DFT results

Sr2Nb2O7 (No. 12) was studied in PET-OMAD-S (machine-learned potential), where its frequency of the lowest Γ-point optical mode (negative values denote imaginary frequencies) equals 90.19 cm^-1.
Within HSE12, Cd2SrO3 (No. 164) is found to have a theoretical band-gap energy of 2.63 eV.
Within r2SCAN meta-GGA, monoclinic Cu2GeS3 (Cc) is found to have a minimum first-shell distance around S of 2.211 Å and a maximum first-shell bond length around sulfur of 2.352 Å.
Within DFT (PBEsol), Mg2SnPbS2Se2 (No. 8) (ε = +2% along [001], all other strain components zero) is found to have a strain energy per atom of 2.301 meV per atom and a tension-positive uniaxial stress of 1.603 GPa.
Within HSE12s, La3CuNi (No. 63) is found to have a theoretical band-gap energy of 0.00 eV.
IrPt (P4/nmm) was studied in PET-OMAD-S (machine-learned potential), where its atomic volume equals 14.5 Å³ per atom.
Within CHGNet 0.3.0 (machine-learned potential), Ti4Co7Ni (No. 10) (10 GPa) (remark: without LO-TO splitting) is found to have a highest Γ-point phonon frequency of 394 cm^-1.
Ta2W5 (No. 166) was studied in optB88-vdW (remark: doubtful: it includes the strain energy of another functional's geometry), where its formation energy from the elements equals -0.09 eV per atom.